Computed values

ordered LaIr<sub>2</sub>In<sub>0.5</sub>Ga<sub>1.5</sub> in P-4m2
functional: r²SCAN
mean Bader basin volume V<sub>Bader</sub> of La: 20.8 Å3
mean Bader basin volume V<sub>Bader</sub> of Ir: 24.0 Å3
mean Bader basin volume V<sub>Bader</sub> of In: 17.6 Å3
mean Bader basin volume V<sub>Bader</sub> of Ga: 13.7 Å3

C<sub>2</sub>H<sub>3</sub>CuN<sub>4</sub> in P2<sub>1</sub>/c
functional: r²SCAN+rVV10
density of states effective mass of holes: 6.9 mₑ
N<sub>v</sub> at room temperature: 4.5e+20 per cm³
energy separation ΔE to the next valence band: 0.10 eV

high-temperature clinoenstatite (magnesium metasilicate)
functional: GW (G0W0 from r²SCAN)
calculated E<sub>gap</sub>: 8.26 eV
expt.: MgSiO3 (enstatite, Pbca): band gap 8.8 eV (300 K, normal-incidence specular reflectance)

Y<sub>2</sub>Ir<sub>2</sub>ZnAl in Ibam
functional: r²SCAN
imaginary part of the interband dielectric function at 0.5 eV: 49
imaginary part of the interband dielectric function at 0.75 eV: 33
imaginary part of the interband dielectric function at 1 eV: 32
imaginary part of the interband dielectric function at 1.25 eV: 31
imaginary part of the interband dielectric function at 1.5 eV: 30
imaginary part of the interband dielectric function at 2 eV: 19

CeMnH5 in Cmcm
functional: r²SCAN
density of electronic states at ε<sub>F</sub>: 0.15 per eV per atom

Ba2Co9O14 in R-3
functional: r²SCAN+U
elastic constant C<sub>11</sub>: 289 GPa
elastic constant C<sub>12</sub>: 119 GPa
elastic constant C<sub>13</sub>: 75.0 GPa
elastic constant C<sub>33</sub>: 300 GPa
elastic constant C<sub>44</sub>: 25.9 GPa
elastic constant C<sub>14</sub>: 12.7 GPa

La<sub>2</sub>Ir<sub>3</sub>AuAs<sub>4</sub> in P-4m2
functional: r²SCAN
bulk modulus under hydrostatic loading: 144 GPa

HfNi6Al in P4/mmm
functional: r²SCAN
5d-projected local density of states at the Fermi level per eV per hafnium atom: 0.11
3d-projected local density of states at the Fermi level per eV per nickel atom: 0.62
3p-projected local density of states at the Fermi level per eV per aluminum atom: 0.073